DFT results

crystal; symmetry; system; method; result
La2Rh3AlSi4; P-4m2; -; r2SCAN; "lattice parameter a 4.193 Å; unit-cell edge length c 10.21 Å"
Nb13 Rh3; Amm2; Ag_Rh defect (next to 12 Nb and 2 Rh), 1 in 6; r2SCAN; "lattice parameter a 6.566 Å; unit cell dimension b 9.228 Å; unit-cell edge length c 9.123 Å; ⟨d⟩ from the doped site to its 14 NNs 3.033 Å; volume change per atom 0.636 %"
Y9In3N2; P-3m1; Fe substituting for In (site 2 of 2), 1 in 6; r2SCAN; "lattice parameter a 6.828 Å; unit-cell edge length c 8.385 Å; ⟨d⟩ from the doped site to its 12 NNs 3.391 Å; volume change per atom -0.501 %"
Au1 In4 Pd1; P4/mmm; -; r2SCAN; "lattice parameter a 4.564 Å; unit-cell edge length c 6.512 Å"